Simulation summary

* FePd5Sb (P4/mmm), Os substituting for Fe (Os_Fe), 1/4 substitution: LDA (remark: doubtful) net magnetic moment of the simulation cell (spin only) 2.904 μB
* MgZn3S2Te2 (P3m1), Al substituting for Mg (Al_Mg) (next to 3 S and 1 Te), 1/6 substitution: r2SCAN (remark: doubtful) net magnetic moment of the simulation cell (spin only) 0.325 μB, max. atomic spin moment m_s 0.048 μB
* Li4CuCl5 (R3m), neutral vacancy on the Cl sublattice (V_Cl) (site 4 of 5), calculated in a cell of 40 atoms: r2SCAN net magnetic moment of the simulation cell (spin only) 1 μB, max. atomic spin moment m_s 0.040 μB
* Sr2ZnNSb (P21/m), neutral Sb-on-Zn antisite, 30-atom cell: PBEsol (remark: doubtful: the moment doesn't fit the electron count, so bands are partly filled on this k-mesh) net magnetic moment of the simulation cell (spin only) 0.675 μB, max. atomic spin moment m_s 0.094 μB